hexagonal ZnBa<sub>3</sub>Sb<sub>2</sub>O<sub>9</sub> (space group P6<sub>3</sub>/mmc)
functional: r2SCAN
highest polar longitudinal optical phonon frequency: 727 cm^-1

trigonal ZrSc<sub>2</sub>Ag<sub>2</sub>S<sub>6</sub> (space group P-31m)
functional: r2SCAN
maximum phonon frequency: 376 cm^-1
highest LO phonon frequency at Γ: 372 cm^-1
average phonon frequency: 192 cm^-1
Debye characteristic temperature from the first moment of the phonon spectrum: 368 K
largest phonon band gap: 10 cm^-1
zero-point energy: 35.6 meV/atom

tetragonal Ca<sub>2</sub>As (space group I4/mmm), p-type carriers
functional: HSE06+SOC
highest power factor normalised by the relaxation time at 300 K: 14 ×10¹⁰ W/(m K² s)
highest power factor normalised by the relaxation time at 600 K: 21 ×10¹⁰ W/(m K² s)
highest power factor normalised by the relaxation time at 900 K: 24 ×10¹⁰ W/(m K² s)

triclinic AlPSeS<sub>3</sub> (space group P1)
functional: r2SCAN
mean onsite force constant of the aluminum atoms: 191 N/m
mean onsite force constant of the phosphorus atoms: 346 N/m
mean onsite force constant of the selenium atoms: 143 N/m
mean onsite force constant of the sulfur atoms: 162 N/m

orthorhombic sodium plumbite (space group Pbcn), at 300 K
functional: r2SCAN
50% quantile of the κ<sub>L</sub>-weighted phonon frequency distribution: 30 cm^-1
90% quantile of the κ<sub>L</sub>-weighted phonon frequency distribution: 209 cm^-1

triclinic SbSeS<sub>5</sub> (space group P1)
functional: r²SCAN+rVV10
remark: without LO-TO splitting
highest optical phonon frequency at Γ: 492 cm^-1

Pd2B (space group Pnnm), at 300 K
functional: r2SCAN
remark: metallic, and in good metals electrons carry most of the heat; the lattice part leaves out scattering by electrons, so may be too high
electron thermal conductivity k<sub>e</sub> at 300 K (WF law): 65 W/m·K
κ<sub>L</sub> along a: 4.1 W/m·K
LTC along the b-axis: 4.3 W/m·K
lattice thermal conductivity along the c axis: 5.1 W/m·K

MnIn2O4 (space group Fd-3m)
functional: r²SCAN+U
average volume per atom: 13.2 Å^3/atom

hexagonal CuBaAs (space group P-6m2)
functional: r²SCAN+rVV10 and r²SCAN
remark: signs depend on the cell's orientation
e22 coefficient: -0.30 C/m2

trigonal RuBiCaO<sub>6</sub> (space group P-31c)
functional: r2SCAN
mean onsite force constant of the calcium atoms: 96 N/m
mean onsite force constant of the bismuth atoms: 403 N/m
mean onsite force constant of the ruthenium atoms: 555 N/m
mean onsite force constant of the oxygen atoms: 187 N/m

monoclinic MoCaN<sub>3</sub> (space group C2/m)
functional: HSE06+SOC
intrinsic σ/τ at 900 K: 0.00059 ×10¹⁸ per Ω m s

CuAu-ordered CuInS2 (space group P-4m2)
functional: r²SCAN+SOC
remark: The undoped crystal's own electrons and holes change the coefficient by 10 μV/K or more up to 10¹⁹ per cm³ at 600 K and up to 10²⁰ at 900 K, and the second set's often at heavier doping and lower temperature too. Those values, of which some even have their sign reversed, hang on the gap, and on giving electrons and holes the same relaxation time. r2SCAN usually makes a gap too narrow. HSE06 gives these bands a gap of 1.12 eV
thermopower S (undoped, T = 300 K): -396 uV/K
thermopower S (undoped, T = 600 K): -182 uV/K
thermopower S (undoped, T = 900 K): -119 uV/K